DFT (PBE) run on HgMg3S4 in P3m1 finished: directional harmonic mean hole mass ⟨1/mh*⟩⁻¹ = 0.480 m_0, isotropic shear modulus μ (Hill approximation) = 18.07 GPa, aggregate Young's modulus Y (VRH) = 48.77 GPa, elastic stiffness constant C11 = 80.53 GPa, elastic stiffness constant C12 = 45.44 GPa
DFT (PBEsol) run on GeO2 in Pccn finished: directional harmonic mean hole mass ⟨1/mh*⟩⁻¹ = 2.714 m_0
PW91 run on Ge3SiO8 in P2/m, (100)-plane biaxial strain: +2% finished: directional harmonic mean hole mass ⟨1/mh*⟩⁻¹ = 1.633 m_0, ΔE vs. the undeformed cell = 9.208 meV/atom, average in-plane stress (σxx + σyy)/2 (tensile > 0) = 8.101 GPa
DFT-LDA run on Pb2HfTiO6 in P4/mmm finished: directional harmonic mean hole mass ⟨1/mh*⟩⁻¹ = 0.404 m_0
DFT-LDA run on Mg3Zn5O8 in Imm2, +1.5% (010) biaxial strain, out-of-plane dimension fixed finished: directional harmonic mean hole mass ⟨1/mh*⟩⁻¹ = 0.807 m_0
r2SCAN meta-GGA run on In4P3As in Cm, +1% biaxial strain in the (001) plane finished: directional harmonic mean hole mass ⟨1/mh*⟩⁻¹ = 0.152 m_0, ΔE vs. the undeformed cell = 1.785 meV/atom, average in-plane stress (σxx + σyy)/2 (tensile > 0) = 1.086 GPa
DFT-LDA run on BiVSe4 in P21/m, started as P21 finished: directional harmonic mean hole mass ⟨1/mh*⟩⁻¹ = 0.562 m_0, total energy with respect to the Cmcm structure = -37.14 meV/atom
DFT (PBE) run on TiSiO4 in C2, (001)-plane biaxial strain: +1% (remark: doubtful) finished: directional harmonic mean hole mass ⟨1/mh*⟩⁻¹ = 1.832 m_0
DFT (PBE) run on ScGa2BN4 in P3m1 finished: directional harmonic mean hole mass ⟨1/mh*⟩⁻¹ = 0.789 m_0
DFT (PBEsol) run on Sc2InAlN4 in Pmmm, +1.5% (001) biaxial strain, out-of-plane dimension fixed finished: directional harmonic mean hole mass ⟨1/mh*⟩⁻¹ = 0.309 m_0, ΔE vs. the undeformed cell = 7.328 meV/atom, average in-plane stress (σxx + σyy)/2 (tensile > 0) = 7.315 GPa
PBE+D3(BJ) run on TiCl4 in P2/c, at the lattice parameters of HfCl4 (remark: doubtful) finished: directional harmonic mean hole mass ⟨1/mh*⟩⁻¹ = 3.134 m_0
r2SCAN meta-GGA run on AgCd2CCl in P4/mmm finished: directional harmonic mean hole mass ⟨1/mh*⟩⁻¹ = 0.449 m_0
DFT (PBE) run on RuAs2 in Pnnm, on the lattice of RuP2 (remark: doubtful: the gap is so narrow that the bands may be inverted) finished: directional harmonic mean hole mass ⟨1/mh*⟩⁻¹ = 0.252 m_0
PBE+D3(BJ) run on MgPb2S2Se in Imm2 finished: directional harmonic mean hole mass ⟨1/mh*⟩⁻¹ = 0.255 m_0
DFT (PBEsol) run on Na2PtH4 in I4/mmm (remark: doubtful) finished: directional harmonic mean hole mass ⟨1/mh*⟩⁻¹ = 2.011 m_0
DFT (PBE) run on BaSrCdO3 in Imm2 finished: directional harmonic mean hole mass ⟨1/mh*⟩⁻¹ = 1.400 m_0